According to PET-OMat-S (machine-learned potential), Te substituting for Se in Bi4SeS (P-3m1) (1 in 6) has a ΔE$_{sub}$ of 0.20 eV.
According to optB88-vdW, rhombohedral SrCdAsI (R$\bar{3}$m) has a calculated band-gap energy of 0.67 eV.
At the DFT (LDA) level, a (110) slab of tetragonal Mg-Sc-Co compound MgSc$_2$Co (P4/mmm) (thickness t = 8.8 Å) shows a workfunction of 3.71 eV.
At the HISS level, a (10$\bar{1}$0) slab of trigonal magnesium iridium antimonide (Mg$_2$Ir$_3$Sb) (P$\bar{3}$m1) (thickness t = 11.5 Å) (remark: doubtful: it includes the strain energy of another functional's geometry) shows a surface energy per unit area of 1.73 J/m².
At the hybrid DFT (HSE06) level, CdHgSiSe4 (I-4) shows a cell volume per atom of 26.7 Å³/atom.
According to hybrid DFT (HSE06), a neutral Ga-on-Al antisite defect (next to 2 As and 2 P) in tetragonal GaAl$_4$P$_2$As$_3$ (I$\bar{4}$m2) (50-atom simulation cell, with respect to the elemental phases) has an E$_{form}$ of 0.39 eV.
At the MACE-MPA-0 (machine-learned potential) level, Ag3Al (C2/c) shows a formation energy from the elements of -0.05 eV per atom.
According to hybrid DFT (HSE06), a (010) slab of monoclinic La-Pd-In compound La$_2$PdIn$_2$ (C2/m) (thickness t = 4.0 Å) (remark: doubtful: it includes the strain energy of another functional's geometry) has a surface energy per unit area of 0.93 J/m².